Within r²SCAN+rVV10//rev-vdW-DF2, the reaction Ni(tmeda)* → Ni(CH3N(CH2)CH2CH2N(CH3)CH3)* + H* on Al/Ni-terminated NiAl(110) (tmeda: tetramethylethylenediamine) (remark: this method puts whole depositions too far uphill) is found to have a ΔE_rxn (species adsorbed separately) of 0.37 eV.
Within r²SCAN+rVV10, the reaction H* + H* → H2(g) (recombinative desorption) at the two atoms of the upper terrace's last dimer (Si-H and Ge-H) on otherwise clean Si(001)-(2×1) with rebonded SB step edges (4.73 nm² cell) (remark: not checked against measurements; a structure isn't fully relaxed; the steps were kept buckled, though a level form with spins is lower in some methods) is found to have a reaction energy ΔE before by-product desorption, products adsorbed of 1.72 eV.
Within optB88-vdW//rev-vdW-DF2, the loss of one O atom from adsorbed CH3C(CH)O to the Al/Rh-terminated RhAl(110) surface, leaving CH3CCH* and O* (remark: not checked against measurements) is found to have a ΔE_rxn (species adsorbed separately) of -0.60 eV.
the reaction SiClI3* → SiClI2* + I* on Ni-terminated δ-Ni2Si(100) (axes b < a < c) was studied in RPBE//rev-vdW-DF2 (remark: not checked against measurements; a bond is so stretched that an adsorbate may be little more than its pieces), where its ΔE_rxn (species adsorbed separately) equals -1.89 eV.
the surface reaction RuOF_ads → RuF_ads + O_ads on single-crystal Ru(0001) was studied in rev-vdW-DF2 (remark: this method puts whole depositions too far uphill), where its ΔE_rxn (species adsorbed separately) equals -0.80 eV.
Within rev-vdW-DF2, the reaction Ir(Me-amd)(CO)2* + O* → Ir(CH3NC(CH3)NCH2)(CO)2* + OH* on Ir(111) (Me-amd: N,N'-dimethylacetamidinate) (remark: this method puts whole depositions too far uphill) is found to have a ΔE_rxn (species adsorbed separately) of -0.10 eV.
The reaction Ga-O + HF → Ga-F + H-O of one molecule with one Ga-O bond in InGaZnO4 glass (at one 1.92 Å bond picked as typical, with the attacked Ga bonded to 5 O, and the leaving O to 1 Ga, 2 Zn and 1 In at angles of 102°, 105° and 109° to the bond) was studied in r²SCAN on r²SCAN+rVV10 geometries (remark: the same calculation in r2SCAN+rVV10 missed its lab check on reaction energies; a learned potential made the glass; other bonds change too; the search is unsure in glasses with a metal; the molecule falls apart with no barrier; the attacked bond doesn't fully break; includes a lasting rearrangement of the glass), where its energy of reaction from the separated gas molecule and glass, negative when energetically favored equals -0.59 eV.
Within RPBE//r²SCAN+rVV10, the etch step (*Si)(*SiH)SiCl2 → the surface without it + SiCl2(g) (SiCl2 leaving; once the site has reacted with 1 HCl) on Si(110) with a monolayer of H (one on each outermost Si atom) (1.25 nm² cell) (remark: r2SCAN+rVV10 missed its lab check on desorption) is found to have an energy of reaction to form the isolated products of 0.02 eV and an energy required to desorb the volatile reaction product of -0.18 eV.